| Compound | Case | Theory | Result |
|---|---|---|---|
| the transition state of the gas-phase addition MoO2(acac)2 + SiH4 → Mo(SiH3O)(acac)2(OH) | singlet path; acac: acetylacetonate | ωB97X-V | breaking hydrogen–silicon bond distance 1.76 angstrom; Mayer bond order for the H-Si bond being cleaved 0.48; H-O distance (forming bond) 1.28 angstrom; Mayer bond order of the forming H-O bond 0.41; Si-O distance (forming bond) 1.96 angstrom; Mayer bond order of the forming Si-O bond 0.60 |
| the reactant complex of the gas-phase reaction Mo(CO)5 + SiH(OSiH3)3 → MoH(Si(OSiH3)3)(CO)5 | singlet; second reactant: a molecular model of a hydride; surface modeled: silica | ωB97X-D3(BJ) | hydrogen–silicon distance for the bond that the reaction cleaves 1.46 angstrom; bond order (Mayer) of the H–Si bond broken on going from reactants to products 1.00; molybdenum–hydrogen distance for the bond that the reaction forms 3.45 angstrom; MBO(Mo–H) for the bond formed during the reaction 0.00; molybdenum–silicon distance for the bond that the reaction forms 3.37 angstrom; MBO(Mo–Si) for the bond formed during the reaction 0.00 |